At the r2SCAN level, Co impurity at the Ru(0001)/Ti(0001) CSL interface (lowest-energy site, 1 solute atom per 1.01 nm², 16:13 coincidence of surface unit cells, 13.9° in-plane rotation, Ti strained by 2.2% and 2.2%) (remark: an idealized interface, with no sites tried inside the Ti) shows a solute-to-nearest-Ti distance for the Co solute of 2.20 Å, a solute-to-nearest-Ru distance for the Co solute of 2.46 Å, a magnetic moment of the Co solute (Hirshfeld) of 0.77 Bohr magnetons and an atomic volume of the Co solute (Voronoi) of 12.3 Å^3.